DFT results

## rock-salt MgO with 6 Be for Mg in 16 formula units, one quasi-random cell, stress-free, space group P1, pseudocubic axes a ≤ b ≤ c
DFT (LDA) results
remark: not checked against measurements; the rock-salt cell is probably only metastable; the rock-salt cell is far from its ideal form; includes local shifts around the defects
average a-axis polar displacement of magnesium atoms: 0.000 Å
average polar displacement of Mg along b: 0.060 Å
average polar displacement of Mg along c: 0.055 Å
polarization P from ionic displacements and formal charges: 17.6 μC cm⁻²